Simulation summary

Within DFT-HSE06, P on the Si site paired with Mg on the Si site (P<sub>Si</sub>–Mg<sub>Si</sub>) in α-quartz SiO<sub>2</sub> (charge 0, spin 1/2, about C1 symmetry, nucleus: Si with 4 O at 1.58 to 1.64 Å, 4.02 Å from the atom with the most spin) (remark: HSE06, which gave the structure, may spread the hole too far) is found to have a net spin within the atom's Voronoi cell of 0.000 electrons, a l = 0 projected spin population in the atom's PAW sphere of -0.001 electrons, a site-projected net spin of p character (PAW sphere) of -0.001 electrons and an atomic d spin population ρ<sub>d</sub> (PAW sphere) of 0.002 electrons.
Interstitial Ru (Ru<sub>i</sub>) in baddeleyite-type HfO<sub>2</sub> (charge state 0) was studied in DFT-r2SCAN (remark: such values missed their lab check, which had only other elements; the frozen core may make Hf's shifts 10 to 20% too large), where its initial-state Hf 4f core-level binding-energy shift relative to the perfect crystal (single atom 2.5 Å from the defect center, lower value of the 2 inequivalent sites at that distance) equals -0.28 eV, its Hf 4f BE shift vs. defect-free bulk in the initial-state approximation (single atom 2.5 Å from the defect centre, higher-valued of 2 environments at this distance) equals -0.17 eV, its initial-state Hf 4f core-level shift ΔE<sub>B</sub> with respect to the perfect crystal for the atom at 2.8 Å from the defect centre equals 0.06 eV, its initial-state Hf 4f core-level shift ΔE<sub>B</sub> with respect to the perfect crystal for the atom at 2.9 Å from the defect centre equals 0.15 eV, its initial-state Hf 4f core-level shift ΔE<sub>B</sub> with respect to the perfect crystal for the atom at 3.1 Å from the defect centre equals 0.03 eV and its initial-state Hf 4f core-level shift ΔE<sub>B</sub> with respect to the perfect crystal for the atom at 3.4 Å from the defect centre equals 0.09 eV.
Tris(dimethylamino)silane adsorbed on a full inhibitor layer of aniline (bound by aniline → C6H6N* + ½ H2; 1.9 per nm²), less one molecule per cell, on clean Ru(0001) (1.57 nm² supercell) was studied in transition-state theory on optB88-vdW//r2SCAN+rVV10 (remark: not checked against measurements; with estimated vibrations), where its molecular desorption activation energy from the local Arrhenius slope at 250 °C equals 1.24 eV, its log10 of the rate coefficient for molecular desorption in s⁻¹ at 150 °C equals 6.2, its log10 of the rate coefficient for molecular desorption in s⁻¹ at 250 °C equals 9.0 and its log10 of the rate coefficient for molecular desorption in s⁻¹ at 350 °C equals 10.9.
An O atom (bonded to 3 In and 1 Zn; 2.88 Å from the defect) at an O vacancy (charge +2; the missing O was bonded to 1 In, 1 Ga and 1 Zn; nearest metals In at 2.6 Å, Zn at 2.7 Å, Zn at 2.8 Å, Ga at 2.9 Å and In at 3.1 Å) in a-InGaZnO<sub>4</sub> model prepared by cooling at 270 K/ps was studied in LAK on r2SCAN geometries (remark: such values missed their lab check; a learned potential made the glass; includes a lasting rearrangement of the glass), where its C_Q(¹⁷O) equals 1.99 MHz.
A Ga vacancy defect paired with Fe on the Ga site (Vac<sub>Ga</sub>–Fe<sub>Ga</sub>) in wurtzite GaN in P6<sub>3</sub>mc (charge -2, spin 3, about C1 symmetry, nucleus: Ga with 4 N at 1.92 to 1.96 Å, 5.54 Å from the atom with the most spin) was studied in PBEsol on HSE06 geometries (remark: not a gapped ground state in this method), where its C<sub>Q</sub>(⁶⁹Ga) equals 13.3 MHz and its net spin within the atom's Voronoi cell equals -0.003 electrons.
The intrinsic stacking fault on (111) in Si in Fd-3m was studied in PBEsol on r2SCAN geometries, where its fault energy per unit area equals 34.5 mJ/m².
Within rev-vdW-DF2//r2SCAN+rVV10, the removal of one surface atom as AlH3(g) on initially bare Al(111), after adsorbing 14.5 H per nm² (0.83 nm² cell) (remark: not checked against measurements; a rebuilt layer, which a real surface needn't reach; an upper bound) is found to have an energy required for removal at the least strongly held site found, any ligands being taken from the surface of 1.32 eV.
Within r2SCAN with semicore states, an O atom (bonded to 2 In and 1 Ga at 1.84 to 2.19 Å) in amorphous In-Ga oxide (In:Ga = 1:2) (defect-free, quenched sample 2) (remark: such values missed their lab check; a learned potential made the glass) is found to have a C_Q(¹⁷O) of 4.90 MHz.
a 2-atom In cluster on the bare (001) surface of tetragonal, β-Mo<sub>2</sub>N-type W<sub>2</sub>N (best structure from the search, no reaction with the substrate) was studied in DFT-PBEsol (remark: the same calculation in r2SCAN+rVV10 missed its lab check; the surface is metastable, as it has a lower form), where its energy gain per atom on clustering of isolated adatoms (positive if clustering is favorable) equals -0.17 eV, its detachment energy of one atom to an isolated adatom equals -0.33 eV and its per-atom atomization energy of the supported cluster, to free atoms and the bare surface equals 3.34 eV.
Within r2SCAN+rVV10 on rev-vdW-DF2 geometries, an ordered monolayer of the silanetriol C18H40O3Si (O-H* + R-Si(OH)3 → O-Si(OH)2R* + H2O, R = octadecyl) on 4H-SiC(0001), with one OH on each top Si atom (4.88 molecules per nm², 2 per cell) (remark: not checked against measurements; on the hexagonally stacked one of this polytype's two terraces; the silanes aren't cross-linked) is found to have a reaction energy per molecule relative to the uncoated surface and gas-phase molecules (negative = favorable) of -1.27 eV.
a shorted MIM structure with TiN(001) plates and a (001)-oriented P4mm PbTiO<sub>3</sub> insulator (17 cation planes thick, ending in TiO2, rock-salt TiN strained to fit the film, abrupt single-domain model, planes counted from the interface that the polarization points away from) was studied in r2SCAN+rVV10 (remark: not checked against measurements; the electrode is strained by up to 8.1%), where its out-of-plane polar cation–anion displacement in cation layer 7 equals 0.31 Å, its out-of-plane polar cation–anion displacement in cation layer 8 equals 0.41 Å, its out-of-plane polar cation–anion displacement in cation layer 9 equals 0.30 Å, its out-of-plane polar cation–anion displacement in cation layer 10 equals 0.38 Å, its out-of-plane polar cation–anion displacement in cation layer 11 equals 0.28 Å and its out-of-plane polar cation–anion displacement in cation layer 12 equals 0.34 Å.
the reaction MoH2Cp2* + H* → MoH2(Cp)* + CpH* on Mo(110) was studied in harmonic transition-state theory on optB88-vdW//rev-vdW-DF2 (remark: the same calculation in rev-vdW-DF2 missed its lab check on barriers; the saddle is only one stage's, and another may be higher; DFT didn't follow the whole path), where its base-10 logarithm of the per-site reverse rate constant in s⁻¹ at 300 °C and unit coverages equals 1.7.
N on O's site next to interstitial H in alpha-Al2O3 in R-3c (charge +1, spin 1/2, about C1 symmetry, nucleus: Al with 5 O at 1.78 to 1.99 Å and 1 N at 2.22 Å, 2.22 Å from the atom with the most spin) was studied in PBEsol on HSE06 geometries (remark: the isotropic part lacks core polarization), where its isotropic component of the aluminum-27 hyperfine interaction equals -9.16 MHz and its ²⁷Al anisotropic hyperfine constant b (A∥ = a + 2b) equals 2.08 MHz.
Within r2SCAN+rVV10, the band of the symmetric N-H stretch of weakly hydrogen-bonded NH2 bonded to Si (5 modes per cell) at the reacting site before the step N-H* + Hf(NEtMe)4 → N-Hf(NEtMe)3* + HNEtMe on β-Si<sub>3</sub>N<sub>4</sub>(0001) with NH<sub>2</sub> and NH coverages of 6.0 and 6.0 nm⁻² (cell area 1.5 nm²) (remark: such values missed their lab check in r2SCAN+rVV10; rough for a hydrogen-bonded group) is found to have an anharmonic vibrational frequency in the Morse approximation of 3339 cm^-1.
An O atom (bonded to 2 In and 2 Zn; 3.16 Å from the defect) at an O vacancy (charge +2; the missing O was bonded to 2 In and 1 Zn; nearest metals In at 2.1 Å, Zn at 2.2 Å, In at 2.3 Å, Zn at 2.9 Å and In at 2.9 Å) in amorphous In-Zn oxide (In:Zn = 1:1) was studied in LAK on r2SCAN geometries (remark: such values missed their lab check; a learned potential made the glass), where its C_Q(¹⁷O) equals -2.86 MHz.
Within scalar-relativistic r2SCAN, an isolated pair of neutral As and Rb atoms (lowest electronic state found, positive if the Rb end is positive) is found to have a net electric dipole at a pair distance of 2.2 Å of 7.20 D, a net electric dipole at a pair distance of 2.4 Å of 7.58 D, a net electric dipole at a pair distance of 2.6 Å of 8.50 D and a net electric dipole at a pair distance of 2.8 Å of 9.38 D.